Crystal, Symmetry, System, Functional, Result
Ca3WN3, P6_3/m, -, PBEsol, lattice parameter a 7.428 angstrom; length of lattice vector c 5.016 angstrom; theoretical density 4.795 g cm⁻³; average nearest-neighbor distance 2.118 angstrom; minimum distance between any two atoms 1.860 angstrom
BaCaLa2Rh, P4/mmm, -, r2SCAN, lattice parameter a 5.636 angstrom; length of lattice vector c 6.079 angstrom
WFeIr6, P4/mmm, "Au_Ir defect (site 2 of 2), sublattice concentration 1/24", PBEsol, lattice parameter a 5.409 angstrom; length of lattice vector c 3.833 angstrom; average bond length at the dopant site (12 nearest neighbors) 2.742 angstrom; relative change in mean atomic volume 0.620 %
Ag3PSe4, Pmn2_1, "Be_P defect, sublattice concentration 1/4", r2SCAN, lattice parameter a 7.856 angstrom; lattice constant b 7.330 angstrom; length of lattice vector c 6.673 angstrom; average bond length at the dopant site (4 nearest neighbors) 2.204 angstrom; relative change in mean atomic volume -1.478 %